Calculated properties

Calculations on a-Zr0.95Al0.05O1.49N0.33 with r²SCAN+rVV10 (remark: a learned potential made the glass) yield a density ρ of 5.516 g/cm³, a modulus of elasticity in tension of 144.644 GPa, an average cation coordination of 6.355, a bond length averaged over all bonds of 2.135 Å and a formation energy of -3.243 eV/atom. With r²SCAN+rVV10, we obtain for a-HfO2-SiO2-ZrO2-Ta2O5 (molar ratio 79:9.2:9.2:2.6) (remark: a learned potential made the glass) a density ρ of 8.651 g/cm³, a modulus of elasticity in tension of 142.912 GPa, an average cation coordination of 6.299, a bond length averaged over all bonds of 2.082 Å and a formation energy of -3.612 eV/atom. With r²SCAN, we obtain for Zr65Nb19Ta16 amorphous alloy (remark: a learned potential made the glass) a density ρ of 8.164 g/cm³, a mean number of nearest neighbours of 12.49, a bond length averaged over all bonds of 3.139 Å and a formation energy of 0.161 eV/atom. Calculations on a-P10Se80Te10 with r²SCAN+rVV10 (remark: a learned potential made the glass) yield a density ρ of 4.28 g/cm³. Calculations on a-As48Se43Ge9 with a learned potential yield a density ρ of 4.278 g/cm³, a number density (ρN) of 33.694 atoms/nm³ and a mean number of nearest neighbours per atom of 2.675. Calculations on a-Se56Ge22Sb22 with r²SCAN+rVV10 (remark: a learned potential made the glass) yield a density ρ of 4.88 g/cm³. Calculations on amorphous Zr21Si10Te69 oxide with r²SCAN+rVV10 (remark: a learned potential made the glass) yield a density ρ of 5.07 g/cm³. With r²SCAN+rVV10, we obtain for a-HfO2-Nb2O5-SiO2 (molar ratio 73.5:20.5:6) (remark: a learned potential made the glass) a density ρ of 7.06 g/cm³.